Computed values

Formula, Symmetry, Case, Functional, Remark, Highest zone-center phonon frequency [cm-1]
GaCuPd2, P4/mmm, (001) in-plane biaxial strain of +1.6%, DFT-PBEsol, without LO-TO splitting, 226
Sb4TeSe3Cl4, P3m1, -, DFT (LDA), without LO-TO splitting, 222
MnVCaP2, I-4m2, -, rVV10, doubtful: it relaxed to a cell whose proportions differ from the given one's by over 8%; without LO-TO splitting, 366
ordered Mg0.4Hg0.4Zn0.2S, R3m, -, PET-OMat-S (machine-learned potential), without LO-TO splitting, 372
ZnLaGe, P6_3/mmc, -, DFT-HSE06, without LO-TO splitting, 244
PtNb5, C2/m, -, DFT-r2SCAN, without LO-TO splitting, 244
ordered MgGeSb0.5P0.5As, P1, -, SevenNet-0 (machine-learned potential), without LO-TO splitting, 334
PtCuZn4, C2/m, -, PET-OMAD-S (machine-learned potential), without LO-TO splitting, 211
C6H8I4Hg2N2, P-1, -, r2SCAN+D4, without LO-TO splitting, 3157
Au4AgSc5, P4/mmm, -, PET-OMat-S (machine-learned potential), without LO-TO splitting, 223
C8H32N4O16P4, I-4, pressurized to 1 GPa, r2SCAN+D3(BJ), without LO-TO splitting, 3425
MgCaSi2P4, I-4, -, PET-MAD-S 1.6+D3(BJ) (machine-learned potential), without LO-TO splitting, 514
Ta2BaKO6, Fm-3m, -, MACE-MPA-0 (machine-learned potential), without LO-TO splitting, 698
C4H12Br4CuN2, C2/c, at 3 GPa, SevenNet-0+D3(BJ) (machine-learned potential), without LO-TO splitting, 3050
Ca2Bi2O7, C2/m, -, SevenNet-0 (machine-learned potential), without LO-TO splitting, 631
SnPbCu2La2, P-6m2, -, PET-OMAD-S (machine-learned potential), without LO-TO splitting, 167